First-principles data

Compound & Space group & System & Method & Calculated band gap once filled with H [eV] \\
\hline
U4Co4AlGe & P-4 & element: H & DFT (r2SCAN) & 0.00 \\